| formula | space group | system | method | remark | result |
|---|---|---|---|---|---|
| gaseous RhO(OH)2 | - | name: dihydroxooxorhodium | ωB97M-V without VV10//ωB97X-D3(BJ) | not checked against measurements | rotationally averaged electronic polarisability in the static limit 7.33 Å3 |
| Ru(CO)<sub>3</sub>⁻ + PH<sub>3</sub> channel of dissociative attachment to Ru(CO)<sub>3</sub>(PH<sub>3</sub>) in the gas phase | - | - | ωB97M-V//ωB97X-D3(BJ) | not checked against measurements | thermochemical onset at 0 K -0.10 eV |
| Re single atom on pristine 1H-phase MoS<sub>2</sub> monolayer, free-standing | - | - | rev-vdW-DF2 on r²SCAN+rVV10 geometries | the same calculation in r2SCAN+rVV10 missed its lab check; the top is a crossing of two electronic states; a second code binds it more weakly | transition-state energy for penetration relative to the free atom -0.32 eV |
| EtCOOH adsorbed on TiN(111), with a full layer of O in the places of the next N, and H on one O in three | - | associative (non-dissociative) adsorption at 1.08 nm⁻² | vdW-DF2 | not checked against measurements; an idealized termination | ΔE<sub>ads</sub> (negative means binding) -0.87 eV |
| Si(100)-2×1 surface saturated with H–Si–Si–OH dimers, all oriented the same way within a row | - | surface Si atom (bonded to O and Si, and to 2 F and N of the adsorbate; 0.4 Å below the adsorbate-free surface's top heavy atom) beside reacted NF3 (split into N (on Si) and 3 × F (on Si)), surface concentration Γ = 0.85 nm⁻² | r²SCAN+rVV10 | other products may be lower | Si–O bond length 1.68 angstrom; bond length d(Si-Si) 2.52 angstrom; distance from Si to the nearest F atom of the adsorbate 1.61 angstrom; distance from Si to its farthest bonded F neighbour in the adsorbate 1.68 angstrom; Si(surface)-N(adsorbate) bond distance 1.84 angstrom |
| bulk anatase (I41/amd) TiO2 | - | - | r²SCAN on r²SCAN+rVV10 geometries | not checked against measurements; these methods wrongly put other TiO2 phases below rutile | energy above the bulk P42/mnm rutile phase -42.5 meV per cation |
| gaseous SiPh | - | name: phenylsilicon | B2GP-PLYP-D3(BJ)//ωB97X-D3(BJ) | not checked against measurements | vertical IP 6.67 eV; adiabatic IP 6.53 eV; vertical electron affinity 1.02 eV; AEA 1.11 eV; anion vertical detachment energy 1.09 eV |
| dissociative electron attachment to gas-phase V(O)H<sub>2</sub> yielding O⁻ and VH<sub>2</sub> | - | - | B2GP-PLYP-D3(BJ)//ωB97X-D3(BJ) | not checked against measurements | thermochemical onset at 0 K 5.25 eV |
| Ni(CH2CHCH2)Cp adsorbed on Al/Ni-terminated NiAl(110) precovered with 0.6 Ni(Cp) per nm² | - | slab cell with a surface area of 1.64 nm² | optB88-vdW//rev-vdW-DF2 | the same calculation in rev-vdW-DF2 missed its lab check on clean surfaces | formation energy (against Ni(CH2CHCH2)Cp(g)) -0.87 eV |
| perovskite SrTiO3 with 4 Ca for Sr in 8 formula units | - | one quasi-random cell, (001) film clamped to the lattice of SrVO3, space group Pm, pseudocubic axes a ≤ b | DFT (LDA) | the same calculation in r2SCAN+rVV10 missed its lab check; the perovskite cell's tilts and polarity may come from its cation order; for one orientation of the dopants; the cell is polar, so this may be a frozen ferroelectric's response; r2SCAN+rVV10 missed a lab check of how strain shifts anatase's soft mode; omits the quantum motion that keeps real SrTiO3 non-polar | frequency of the soft mode polarized along a 100 1/cm; wavenumber of the soft transverse optical phonon polarised along b 91 1/cm; soft phonon frequency for polarization along c 116 1/cm; soft-mode fraction of the ionic dielectric constant along a 0.18; soft-mode fraction of the ionic dielectric constant along b 0.28; fractional soft-mode contribution to ε<sub>ion</sub> along c 0.19 |
| Y-doped wurtzite Ga<sub>0.75</sub>Sc<sub>0.25</sub>N with Y on 16.7% of cation sites | - | zero stress, single Ga<sub>28</sub>Sc<sub>12</sub>Y<sub>8</sub>N<sub>48</sub> SQS, monodomain state | hybrid DFT (HSE06) | not checked against measurements | elastic modulus C11 252 GPa; elastic modulus C12 135 GPa; elastic modulus C13 120 GPa; elastic modulus C33 188 GPa; elastic modulus C44 76 GPa |
| Pca2₁ ZrO<sub>2</sub> with 12.5% Sm on cation sites, compensated by vacancies on 3.12% of O sites | - | fully relaxed Zr<sub>28</sub>Sm<sub>4</sub>O<sub>62</sub> supercell, one special quasi-random structure | hybrid DFT (HSE06) | not checked against measurements; a more distorted form of the stress-free polar phase is lower | cell parameter a 5.301 angstrom; lattice constant b 5.114 angstrom; cell parameter c 5.174 angstrom |
| gas-phase reaction BiH2(iBu) → BiH2 + iBu | - | - | r²SCAN-D4//PBE0-D3(BJ) | not checked against measurements | bond strength as the dissociation enthalpy at T = 298 K 173.7 kJ mol⁻¹ |
| clean p(2×2)-reconstructed Ge(100) surface with asymmetric dimers | - | band of the Ge-Cl stretch of Cl bonded to Ge (one mode per cell) at the reacting site after the step HfCl4 → HfCl3* + Cl*, 1.3 nm² per periodic cell | rev-vdW-DF2 | the product may have lower forms | ν̃_harm 343 1/cm |
| gas-to-solid reaction forming one WSi<sub>2</sub>(s) from WF<sub>6</sub>(g) and 7/4 Si<sub>2</sub>H<sub>6</sub>(g), with 3/2 SiF<sub>4</sub>(g) and 21/4 H<sub>2</sub>(g) as by-products | - | - | optB88-vdW//rev-vdW-DF2 | this method missed its lab check, putting depositions too far uphill | E<sub>elec</sub>(products) − E<sub>elec</sub>(reactants) -5.96 eV; ΔG at 200 °C with each gas at 1 bar -7.95 eV; ΔG at 300 °C with each gas at 1 bar -8.33 eV; ΔG at 400 °C with each gas at 1 bar -8.71 eV |
| gas-phase dissociation SnMe3(CH2tBu) → SnMe3 + CH2tBu | - | - | B2GP-PLYP-D3(BJ)//ωB97X-D3(BJ) | not checked against measurements | D_0 2.88 eV |
| an isolated pair of neutral Ag and In atoms | - | lowest electronic state found, classical scattering by the repulsive part of the potential, In striking Ag at rest, by laboratory energy | scalar-relativistic r²SCAN | not checked against measurements | elastic stopping cross section at 206 eV 555 eV Å²; elastic stopping cross section at 619 eV 1080 eV Å²; elastic stopping cross section at 2064 eV 2000 eV Å²; elastic stopping cross section at 6193 eV 3290 eV Å² |
| gas-phase reaction [ZnMe(SMe)]2 → 2 ZnMe(SMe) | - | - | a collision-limit estimate on ωB97M(2)//PBE0-D3(BJ) | not checked against measurements | upper limit of log10 k∞ (k∞ in s⁻¹) at 200 °C 7.5; upper limit of log10 k∞ (k∞ in s⁻¹) at 300 °C 9.5; upper limit of log10 k∞ (k∞ in s⁻¹) at 400 °C 11.0 |
| GaAs (110) surface, otherwise clean | - | reaction PH2* → PH* + H* (decomposition of an adsorbed fragment; the group's H moves to a surface As atom that is three or more bonds from its site, and its P atom bonds to a surface Ga atom that is two bonds from its site) at two bonded surface atoms (Ga-PH2 and As-H), in-plane supercell area 1.35 nm² | RPBE//r²SCAN+rVV10 | not checked against measurements | reaction energy (ΔE<sub>rxn</sub>) 1.34 eV; ΔE<sub>rxn</sub>, product at the best site found 0.58 eV |
| excess nitrogen atom in a-Ta<sub>2</sub>N | - | in one cell, at the most stable site, with nearby atoms Ta 2.14, Ta 2.14, Ta 2.15, Ta 2.19, Ta 2.20, Ta 2.48 Å away, without zero-point energy | RPBE on rescaled r²SCAN geometries | not checked against measurements; a learned potential made the glass | energy of solution per solute atom at the most favorable site with respect to gas-phase N<sub>2</sub> -1.64 eV |
| surface reaction Ru(CH<sub>2</sub>CHCH<sub>2</sub>)_ads → Ru(CH<sub>2</sub>CCH<sub>2</sub>)_ads + H_ads on single-crystal Ru(0001) | - | - | RPBE//rev-vdW-DF2 | this method puts whole depositions too far uphill | ΔE of reaction with adsorbates at infinite separation 0.49 eV |
| gas-phase reaction SiCl(CH3)3 + Si(OH)(OSiH3)3 → Si(CH3)3(OSi(OSiH3)3) + HCl | - | second reactant: a molecular model of a lone silanol; surface modeled: silica | ωB97X-D3(BJ) | - | length of the first reactant's silicon–chlorine bond undergoing reaction 2.08 angstrom; Si–Cl Mayer bond order in the first reactant (reacting bond) 1.09; Hirshfeld charge of Si in the first reactant 0.39 e; d(H–O) of the reacting bond in the second reactant 0.96 angstrom; H–O Mayer bond order in the second reactant (reacting bond) 0.93 |
| zincblende Ge<sub>0.5</sub>Si<sub>0.5</sub> | - | Er<sub>Si</sub> defect, ordered model, q = -1, Er relaxed off-site, without phonon–carrier scattering, n<sub>def</sub> = 1×10²⁰ cm⁻³ | r²SCAN + T-matrix and Boltzmann transport | this method missed its lab check on dopants that give free carriers; the real, disordered material conducts heat much less well; rough, as an atom is too loosely held to be harmonic | k<sub>L</sub> (T = 200 K) 28.8 W/mK; k<sub>L</sub> (T = 400 K) 20.2 W/mK; k<sub>L</sub> (T = 600 K) 16.6 W/mK |
| RhSi | P2<sub>1</sub>3, cubic | free-standing 0.46 nm diameter [100] nanowire, wire stoichiometry Rh<sub>3</sub>Si<sub>3</sub>, 6 atoms in the 1D unit cell, temperature 300 K, axial current flow | RPBE on rescaled r²SCAN geometries | not checked against measurements; partly reconstructed from the ideal cut | ballistic conductance G<sub>b</sub> 3.00 G₀; ballistic conductance per unit cross-sectional area 1.38 ×10¹⁵ S/m²; ballistic conductance per unit area normalised by its bulk value 13.5; fraction of bulk conductivity at the same constant scattering time 26.8 |